First-principles data

| formula | space group | method | remark | result |
|---|---|---|---|---|
| Na9GdGe4S12 | C2 | r2SCAN | - | electrons per atom (filled shells, S 3p) 4.9; band centre from the valence band top (filled shells, S 3p) -1.81 eV |
| monoclinic Fe2Yb2LiN3 | #15 | r2SCAN | - | plasma frequency 0.61 eV; rms Fermi velocity 1.16 ×10⁵ m/s; resistivity times mean free path 175 ×10⁻¹⁶ Ω m²; lowest plasma frequency 0.41 eV; highest plasma frequency 0.78 eV; resistivity times mean free path along best axis 138 ×10⁻¹⁶ Ω m² |
| monoclinic Cr2Dy2C3 | #12 | r2SCAN | - | field gradient Vzz (Cr) 1.20 ×10²¹ V/m²; field gradient's asymmetry (Cr) 0.18; quadrupole coupling size (Cr) 4.36 MHz; highest NQR line (Cr) 2.19 MHz |
| triclinic Ti4MnNiZnMgO12 | #1 | r2SCAN+U | - | distance to the next valence band of its spin 0.01 eV |
| monoclinic SbO5As | #15 | r2SCAN | - | shear modulus 44.5 GPa; Young's modulus 114 GPa; Poisson ratio 0.28; density 4.89 g/cm³; hydrostatic bulk modulus 80.1 GPa; universal anisotropy index 2.1 |
| tetragonal ZnCoFeGe | #119 | r2SCAN | - | resistivity times mean free path along worst axis 28.4 ×10⁻¹⁶ Ω m² |
| cubic V4MgS8 | #216 | r2SCAN | - | other spins edge below the valence band top 0.18 eV; other spins edge above the conduction band bottom 0.08 eV |
| orthorhombic Mg2ScO5B | #55 | r2SCAN | - | electron density of states mass 2.7 m_e; effective density of conduction states at 300 K 1.1e+20 per cm³; distance to the next conduction band 0.00 eV; hole mass 3.3 m_e; hole density of states mass 6.0 m_e; effective density of valence states at 300 K 3.6e+20 per cm³ |
| cubic AgNa3Br4 | #221 | r2SCAN+rVV10 | - | mean electron effective mass 0.29 m_e |
| trigonal NiPbBaF6 | #143 | HSE06 | - | computed least direct gap 6.14 eV; computed band gap with spin-orbit coupling 5.72 eV |
| cubic AlRuNb6 | #200 | r2SCAN | - | interband ε2 (0.5 eV) 111; interband ε2 (0.75 eV) 83; interband ε2 (1 eV) 63; interband ε2 (1.25 eV) 61; interband ε2 (1.5 eV) 57; interband ε2 (2 eV) 33 |
| tetragonal CuLaSiN | #129 | r2SCAN | - | field gradient Vzz (La) -6.65 ×10²¹ V/m²; field gradient's asymmetry (La) 0.00; quadrupole coupling size (La) 33.1 MHz; highest NQR line (La) 7.09 MHz; field gradient Vzz (Cu) -2.50 ×10²¹ V/m²; field gradient's asymmetry (Cu) 0.00 |
| ZrPdAl | P-62c | r2SCAN | metallic, and in good metals electrons carry most of the heat | bulk over shear modulus 2.37; longitudinal sound speed 5.69 km/s; transverse sound speed 2.96 km/s; mean sound speed 3.31 km/s; Debye temperature 379 K; minimum lattice thermal conductivity 0.95 W/(m K) |
| orthorhombic Zn5Co2La | #71 | r2SCAN | - | nearest neighbours (Co–Zn) 2.39 Å; nearest neighbours (La–Co) 3.02 Å |
| C34H20CaO8 | P-1 | r2SCAN+rVV10 | - | hole mass (at 2° from a) 5.1 m_e; hole mass (at 8° from c) 48 m_e |
| trigonal RbGeIO6 | #149 | r2SCAN | - | mean electron effective mass 0.67 m_e |